DFT results

As1 F6 Rb1 in R$\bar{3}$, (11$\bar{2}$0) face, thickness t = 3.9 Å by PET-MAD-S 1.6+D3(BJ) (machine-learned potential) -> surface energy 0.21 J/m²
Mg2 Sb3 in P$\bar{3}$m1, (11$\bar{2}$0) face, thickness t = 7.2 Å by PBE -> surface energy 0.37 J/m²
O4 Ru1 V1 in Cmmm, (010) face, thickness t = 10.0 Å by PET-MAD-S 1.6 (machine-learned potential) -> surface energy 0.88 J/m²
B2 TiOs, (110) face, thickness t = 10.8 Å by PBE (remark: doubtful: it includes the strain energy of another functional's geometry) -> surface energy 2.88 J/m²
Ag1 Mg1 in R$\bar{3}$m, (11$\bar{2}$0) face, thickness t = 6.0 Å by BLYP (remark: doubtful: it includes the strain energy of another functional's geometry) -> surface energy 0.54 J/m²
MgTaNbO6 in P42nm, (100) surface, 9.5 Å film by MACE-MPA-0+D3(BJ) (machine-learned potential) -> surface energy 1.24 J/m²
ordered Ga$_{0.5}$Al$_{0.5}$N in P3m1, (11$\bar{2}$0) face, thickness t = 9.4 Å by PBE (remark: doubtful: the cell isn't fully relaxed) -> surface energy 1.90 J/m²
Al2 Co1 Ni2 Ti1 in P3m1, (11$\bar{2}$0) face, thickness t = 6.2 Å by PBE -> surface energy 1.80 J/m²
Cu3Au-type HfRh$_3$, (111) face, thickness t = 9.1 Å by optB88-vdW (remark: doubtful: it includes the strain energy of another functional's geometry) -> surface energy 2.32 J/m²
Cd2SSe in R3m, (11-20) surface, 4.2 Å film by MACE-MPA-0 (machine-learned potential) -> surface energy 0.22 J/m²
ordered Sn$_{0.5}$Ge$_{0.5}$ in P6$_3$/mmc, (11$\bar{2}$0) face, thickness t = 6.2 Å by PBE -> surface energy 0.47 J/m²
Ag1 Cl6 Cs2 Ga1 in P$\bar{3}$m1, (11$\bar{2}$0) face, thickness t = 14.8 Å by PBE+D3(BJ) (remark: doubtful: it includes the strain energy of another functional's geometry) -> surface energy 0.23 J/m²
monoclinic InGaO3 in C2/m, (100) surface, 12.7 Å film by PBEsol -> surface energy 0.50 J/m²
Fe1 Hg1 Pt2 in P4/mmm, (110) face, thickness t = 4.1 Å by LDA (remark: doubtful: it includes the strain energy of another functional's geometry) -> surface energy 2.28 J/m²
C1 N2 V2 Zr1 in P3m1, (11$\bar{2}$0) face, thickness t = 9.1 Å by PET-OMat-S (machine-learned potential) -> surface energy 1.99 J/m²
Ge1 Si1 W1 in I4mm, (110) face, thickness t = 7.0 Å by revPBE (remark: doubtful: it includes the strain energy of another functional's geometry) -> surface energy 1.83 J/m²